DFT results

crystal  symmetry  case  measured  theory  remark  result
HCuTlSO5  P21/m  neutral O vacancy (site 1 of 4), 36-atom cell, from the pure elements  -  PBEsol  doubtful: two programs disagree under PBEsol  ΔE$_{f}$ 3.17 eV
ZrSiC$_{2}$  Cm  -  -  SevenNet-l3i5 (machine-learned potential)  -  volume 13.2 Å3/atom
RuNi$_{3}$GeSi$_{3}$  R3  -  -  PBEsol  -  volume 11.8 Å3/atom
cubic CoO6Sr2Ta  Fm-3m, #225  -  -  PBEsol  -  computed largest energy gap near the Fermi level 0.793 eV; computed E$_{LUMO}$ − E$_{HOMO}$ 0.793 eV
tin sesquiselenide  R$\bar{3}$m  freestanding sheet, N = 3 layers  -  PBEsol+D3(BJ)  doubtful  cleaving energy 0.69 J/m2
Al3InSe4  Cm  -  -  r2SCAN+D3(BJ)  doubtful  average electron effective mass 0.43 m₀
InAlP2  Pm  Cd substituting for In (site 3 of 3), 1 in 6  -  r²SCAN  -  substitution energy E$_{sub}$ 1.27 eV
ScPdIn$_{5}$  P4/mmm  tantalum atom occupying a scandium lattice site, substitution level 1/4  -  r²SCAN  -  a 4.633 Å; cell length c 7.189 Å; ⟨d⟩ from the doped site to its 14 NNs 3.211 Å; relative change in volume per atom -1.178 %
Sr$_{2}$ZnO$_{2}$I$_{2}$  I4/mmm  freestanding sheet, 1 layer thick  -  HSE06+D3  -  VBM depth below vacuum 6.16 eV
Ca3Au8Si3  P-1  neutral Si-on-Au antisite (site 4 of 4), 28-atom cell  -  vdW-DF-C09  -  mean density of states in a window of roughly ±0.4 eV centred on E$_{F}$ 0.348 states/eV per atom
silver aluminum sulfide  P3m1  niobium atom occupying a silver lattice site, substitution level 1/9  -  PBEsol+DMFT  -  maximum PM-phase persistent d-shell moment 2.909 μB; largest instantaneous d-shell moment m$_{inst}$ 3.154 μB
Hf$_{6}$Fe$_{5}$Ni(001) surface  Immm  6.6 Å thick film  -  SevenNet-0 (machine-learned potential)  -  specific surface energy 2.33 J/m2
BaAu$_{3}$Bi$_{3}$  P6$_{3}$/m  neutral barium-on-bismuth antisite defect, calculated in a cell of 28 atoms  -  r²SCAN  -  mean density of states in a window of roughly ±0.4 eV centred on E$_{F}$ 0.365 states/eV per atom
InGa4NAs4  R3m  (11-20) surface, 3.9 Å film  -  LDA  -  E$_{vac}$ − E$_{CBM}$ 3.62 eV
Y$_{2}$CF$_{2}$  -  (11$\bar{2}$0) thin film, thickness t ≈ 7 Å (ordered-cell indices), Sc substitution at the outermost Y sites  -  PBEsol  -  E$_{vac}$ − E$_{CBM}$ 2.26 eV
monoclinic BiGeSbTe4  C2/m, #12  -  -  r2SCAN+rVV10  -  formation energy per atom -0.15 eV per atom
In2GaAlSb4  P-4m2  neutral Al vacancy, 32-atom cell, from the pure elements  -  PET-MAD-S 1.6 (machine-learned potential)  -  ΔE$_{f}$ 2.51 eV
La$_{4}$SnSb$_{2}$  I$\bar{4}$2d  neutral antimony vacancy, pure-element reservoirs, 28-atom supercell  -  r2SCAN+D3(BJ)  -  ΔE$_{f}$ 4.28 eV
GdCrO4  -  (110) film, about 10 Å thick, with Se for the outermost O  -  HSE06  -  mean density of states in a window of roughly ±0.2 eV centred on E$_{F}$ 0.164 states/eV per atom; spin polarization ratio near the Fermi energy 4.71 %; largest on-site spin moment 6.945 μB
Li5PbNb2O8  P2  close pair  -  r²SCAN  doubtful: a label or description may not fit the structure that was computed  shortest Pb–Pb distance 3.036 Å
CrIn$_{2}$Se$_{4}$  Imma  neutral chromium-on-indium antisite defect (6-fold site), calculated in a cell of 28 atoms  -  r2SCAN+rVV10  -  mean density of states in a window of roughly ±0.4 eV centred on E$_{F}$ 0.310 states/eV per atom; spin polarization ratio near the Fermi energy 52.49 %; cell spin magnetic moment 18.11 μB; largest on-site spin moment 3.505 μB
TaRu$_{5}$Al$_{4}$  P$\bar{1}$  neutral aluminum-on-ruthenium antisite defect (next to 6 Al, 6 Ru and 2 Ta), pure-element reservoirs, 30-atom supercell  -  mBEEF  doubtful: it includes the strain energy of another functional's geometry  ΔE$_{f}$ 0.62 eV
lanthanum tantalate  Cmc2$_{1}$  gadolinium atom occupying a lanthanum lattice site, substitution level 1/4  -  LDA+U  -  cell spin magnetic moment 7 μB; largest on-site spin moment 6.859 μB
BaMgPdAl(11$\bar{2}$0) surface  R3m  8.9 Å thick film  -  r²SCAN  -  mean density of states in a window of roughly ±0.2 eV centred on E$_{F}$ 0.743 states/eV per atom
AlB$_{2}$P$_{2}$As(100) surface  I$\bar{4}$m2  8.6 Å thick film  -  MVS  -  electron work function 5.03 eV
Ca2MgPd3As4  P-4m2  Pt substituting for Pd (4-fold site), 1 in 12  -  PBEsol  -  substitution energy E$_{sub}$ 0.08 eV
TiSnSSe$_{3}$  Pm  -  -  rev-vdW-DF2  -  volume 23.7 Å3/atom
PbCdSn$_{2}$Te$_{4}$(010) surface  C2/m  11.1 Å thick film  -  HISS  -  computed E$_{g}$ 0.69 eV
Ba$_{2}$Au$_{4}$Ga$_{3}$Sn  P$\bar{4}$m2  -  -  r²SCAN  -  a 4.744 Å; cell length c 10.54 Å
Y$_{2}$NBr$_{3}$  C2/m  -  -  SevenNet-l3i5+D3(BJ) (machine-learned potential)  -  Voigt–Reuss–Hill shear modulus 13.78 GPa; VRH Young's modulus 34.35 GPa; highest phonon frequency at q = 0 for the cell used in the calculation 557.9 cm-1; isotropic Poisson ratio (VRH) 0.246; v$_{L}$ (polycrystal) 2.956 km/s; transverse elastic wave velocity in the polycrystal 1.715 km/s
cadmium silicon phosphide chalcopyrite  -  beryllium atom occupying a cadmium lattice site, substitution level 1/8  CdSiP2 (chalcopyrite, I-42d): band gap = 2.21 eV (300 K, pseudodirect, undoped)  OFR2  -  computed largest energy gap near the Fermi level 1.300 eV; computed E$_{LUMO}$ − E$_{HOMO}$ 1.300 eV
TiTe$_{5}$  Cmcm  freestanding sheet, 1 layer thick  -  r2SCAN+D3(BJ)  -  mean density of states in a window of roughly ±0.2 eV centred on E$_{F}$ 0.108 states/eV per atom